With LAK on r2SCAN geometries, we obtain for SiGe:B (F-43m, N_B = 8.7×10²⁰ cm⁻³, 3.7% of Si sites) (ordered alloy phase, periodic dopants in the neutral charge state, undoped r2SCAN lattice vectors, spin-orbit effects omitted) (remark: not checked against measurements) a Fermi level below the valence band edge (undoped host with as many holes in jellium) of 0.320 eV. With TASK on r2SCAN+rVV10 geometries, we obtain for 2H-phase WS₂ (P63/mmc) with 2% Ta-for-W substitution (dopant concentration 3.7×10²⁰ cm⁻³) (ordered uncharged dopants in a bulk layered crystal, r2SCAN+rVV10-optimized lattice of the undoped material, spin-orbit effects ignored) (remark: not checked against measurements) a Fermi level below the valence band edge (undoped host with as many holes in jellium) of 0.279 eV. With LAK on r2SCAN+rVV10 geometries, we obtain for 2H-phase WS₂ (P63/mmc) with 1.56% P-for-S substitution (dopant concentration 5.7×10²⁰ cm⁻³) (ordered uncharged dopants in a bulk layered crystal, r2SCAN+rVV10-optimized lattice of the undoped material, spin-orbit effects ignored) (remark: not checked against measurements) a Fermi level below the valence band edge (undoped host with as many holes in rigid bands) of 0.368 eV and a density of states at the Fermi level (undoped host with as many holes in rigid bands) of 2.6e+21 per eV per cm³. Calculations on Si (Fd-3m) with Ga on 1.56% of the Si sites (7.7×10²⁰ cm⁻³) (periodic array of neutral dopants, at the undoped r2SCAN lattice, no spin-orbit coupling) with HSE06 on r2SCAN geometries (remark: not checked against measurements) yield a Fermi level below the valence band edge (undoped host with as many holes in rigid bands) of 0.254 eV and a density of states at the Fermi level (undoped host with as many holes in rigid bands) of 4.7e+21 per eV per cm³. With r²SCAN, we obtain for 1.85 at.% B-substituted Ge (Fd-3m, impurity density 8.1×10²⁰ cm⁻³) (neutral dopants in a periodic supercell, undoped r2SCAN lattice parameters, without SOC, CBM taken at L) (remark: not checked against measurements) a Fermi level below the valence band edge (undoped host with as many holes in rigid bands) of 0.364 eV and a density of states at the Fermi level (undoped host with as many holes in rigid bands) of 3.7e+21 per eV per cm³. Calculations on SiGe:B (F-43m, N_B = 8.7×10²⁰ cm⁻³, 3.7% of Ge sites) (ordered alloy phase, periodic dopants in the neutral charge state, undoped r2SCAN lattice vectors, spin-orbit effects omitted) with TASK on r2SCAN geometries (remark: not checked against measurements) yield a Fermi level below the valence band edge (undoped host with as many holes in rigid bands) of 0.364 eV and a density of states at the Fermi level (undoped host with as many holes in rigid bands) of 3.9e+21 per eV per cm³. Calculations on heavily Al-doped Si₃Ge (P-4m2) with 2.08% substitution on the Ge sublattice (2.5×10²⁰ cm⁻³) (ordered alloy phase, periodic dopants in the neutral charge state, undoped r2SCAN lattice vectors, spin-orbit effects omitted) with TASK on r2SCAN geometries (remark: not checked against measurements) yield a Fermi level below the valence band edge (undoped host with as many holes in jellium) of 0.164 eV. With TASK on r2SCAN geometries, we obtain for Si (Fd-3m) with Tl on 1.56% of the Si sites (7.7×10²⁰ cm⁻³) (periodic array of neutral dopants, at the undoped r2SCAN lattice, no spin-orbit coupling) (remark: not checked against measurements) a Fermi level below the valence band edge (undoped host with as many holes in rigid bands) of 0.290 eV and a density of states at the Fermi level (undoped host with as many holes in rigid bands) of 4.2e+21 per eV per cm³. Calculations on Ga-substituted SiGe (F-43m, Si-site dopant fraction 6.25%, dopant concentration 1.5×10²¹ cm⁻³) (ordered alloy phase, periodic dopants in the neutral charge state, undoped r2SCAN lattice vectors, spin-orbit effects omitted) with LAK on r2SCAN geometries (remark: not checked against measurements) yield a Fermi level below the valence band edge of 0.409 eV and a Fermi level below the conduction band edge of 1.423 eV. Calculations on In-substituted SiGe (F-43m, Si-site dopant fraction 6.25%, dopant concentration 1.5×10²¹ cm⁻³) (ordered alloy phase, periodic dopants in the neutral charge state, undoped r2SCAN lattice vectors, spin-orbit effects omitted) with TASK on r2SCAN geometries (remark: not checked against measurements) yield a Fermi level below the valence band edge (undoped host with as many holes in jellium) of 0.499 eV. With TASK on r2SCAN geometries, we obtain for SiGe:In (F-43m, N_In = 7.3×10²⁰ cm⁻³, 3.12% of Si sites) (ordered alloy phase, periodic dopants in the neutral charge state, undoped r2SCAN lattice vectors, spin-orbit effects omitted) (remark: not checked against measurements) a Fermi level below the valence band edge of 0.300 eV and a Fermi level below the conduction band edge of 1.282 eV. With LAK on r2SCAN geometries, we obtain for F-43m 3C-SiC with Al impurities filling 6.25% of the Si sites (N_Al = 3.0×10²¹ cm⁻³) (periodic dopants in charge state q = 0, undoped lattice parameters from r2SCAN, w/o SOC) (remark: not checked against measurements) a Fermi level below the valence band edge (undoped host with as many holes in rigid bands) of 0.267 eV and a density of states at the Fermi level (undoped host with as many holes in rigid bands) of 1.6e+22 per eV per cm³. Calculations on heavily aluminum-doped germanium (Fd-3m, 3.12% of sites substituted, 1.4×10²¹ cm⁻³) (neutral dopants in a periodic supercell, undoped r2SCAN lattice parameters, without SOC, CBM taken at L) with r²SCAN (remark: not checked against measurements) yield a Fermi level below the valence band edge of 0.471 eV and a Fermi level below the conduction band edge of 0.925 eV. With r2SCAN on r2SCAN+rVV10 geometries, we obtain for 2H-phase WSe₂ (P63/mmc) with 2.08% As-for-Se substitution (dopant concentration 6.7×10²⁰ cm⁻³) (ordered uncharged dopants in a bulk layered crystal, r2SCAN+rVV10-optimized lattice of the undoped material, spin-orbit effects ignored) (remark: not checked against measurements; the sampled k-points may miss some valleys) a Fermi level below the valence band edge (undoped host with as many holes in jellium) of 0.293 eV. Calculations on SiGe:Ga (F-43m, N_Ga = 7.3×10²⁰ cm⁻³, 3.12% of Si sites) (ordered alloy phase, periodic dopants in the neutral charge state, undoped r2SCAN lattice vectors, spin-orbit effects omitted) with TASK on r2SCAN geometries (remark: not checked against measurements) yield a Fermi level below the valence band edge (undoped host with as many holes in jellium) of 0.329 eV. With r²SCAN, we obtain for Ge (Fd-3m) with B on 3.12% of the Ge sites (1.4×10²¹ cm⁻³) (periodic array of neutral dopants, at the undoped r2SCAN lattice, no spin-orbit coupling, conduction band edge taken at L) (remark: not checked against measurements) a Fermi level below the valence band edge (undoped host with as many holes in jellium) of 0.492 eV.